Calculated properties

RbYCdAs2 (space group Cmc2_1, no. 36) by DFT-PBE → hole mass (harmonic mean over directions) 0.432 m_e